[ωB97M-V/SMD//B3LYP-D4 with 12 explicit outer waters plus a DLPNO-CCSD(T) correction found without them] the aqueous equilibrium [Zn(H2O)6]²⁺ ⇌ [Zn(OH)(H2O)5]⁺ + H⁺ (remark: the same calculation in ωB97M-V/SMD missed its lab check; the method's mean absolute error on like measurements is 1.9 log units): pKa at 25 °C = 7.2
[LDA] tetragonal (P42/nmc) ZrO2:Mg with Mg at a cation-site fraction of 3.12% and compensating V_O at an O-site fraction of 1.56%, film constrained in plane to the (001) net of the polar phase, biaxially strained by -2%, own lowest-energy orientation, alloy modeled by one Zr31MgO63 SQS (remark: not checked against measurements): shortest edge of the pseudocubic cell = 4.914 Å, middle edge of the pseudocubic cell = 5.060 Å, longest edge of the pseudocubic cell = 5.099 Å